Computed values

SG4 gives Cl7 Sc1 Se1 (P1, No. 1) (remark: doubtful) a direction-averaged hole mass m_h (harmonic mean) of 6.636 m_0.
DFT-LDA gives K2Ga2IBr5 (P1) a direction-averaged hole mass m_h (harmonic mean) of 0.641 m_0.
OFR2 gives Cs4 N8 Sb3 Ta1 (P4̄, No. 81) a direction-averaged hole mass m_h (harmonic mean) of 1.196 m_0.
BEEF-vdW gives Mo3 S7 Te1 W1 (P3m1, No. 156) a direction-averaged hole mass m_h (harmonic mean) of 1.278 m_0.
GGA-PBEsol gives Pb3 Sn1 Te4 (C2/m, No. 12) ((001) biaxial strain, ε = +0.5%) (remark: doubtful) a direction-averaged hole mass m_h (harmonic mean) of 0.081 m_0.
SCAN predicts that Al4 Sb2 Se1 Sn1 (I4̄2m, No. 121) has a direction-averaged hole mass m_h (harmonic mean) of 0.272 m_0.
r2SCAN+D3(BJ) gives O7 P4 Se1 (P1̄, No. 2) (at 4 GPa) (remark: doubtful) a direction-averaged hole mass m_h (harmonic mean) of 2.830 m_0.
TPSS gives Li2 Na1 O6 Rh3 (R3̄, No. 148) a direction-averaged hole mass m_h (harmonic mean) of 2.491 m_0.